{"compound": "Si at the coincidence interface of Ir(111) with Ti-terminated TiN(111)", "system": "substituting for Ir 1.2 Å from the interface plane, one solute atom per 1.02 nm², matched at 16:13 surface cells, rotated by 13.9°, TiN strained by 0.8% and 0.8%", "method": "DFT-r2SCAN", "remark": "not checked against measurements; an idealized interface, with no sites tried inside the TiN", "solute segregation energy, referenced to a substitutional site in bulk Ir (negative values favour segregation) [eV]": -0.01}
{"compound": "Zn at the Σ5 (210)[001] symmetric tilt grain boundary in fcc Ir", "system": "substituting for Ir 3.7 Å from the boundary plane, one solute atom per 0.83 nm²", "method": "DFT-r2SCAN", "remark": "this method missed its lab check", "solute segregation energy, referenced to a substitutional site in bulk Ir (negative values favour segregation) [eV]": -0.14}